First-principles data

CHfSZr (space group P-6m2, No. 187), substitutional P on the S site (next to 6 Hf), 1 in 8 by LDA -> density of states within about 0.4 eV of the Fermi level 0.206 states/eV per atom